DFT results

At the DFT (r2SCAN) level, NiRu5 [P-6m2] (remark: without LO-TO splitting) shows an ω_max(Γ) of 267 cm^-1.